Simulation summary

Measurements on RhAsS (phase not stated) find a band gap of 1.2 eV. According to GW (G0W0@r2SCAN), RhAsS [#29] (start: r²SCAN) has a theoretical band gap of 1.9 eV.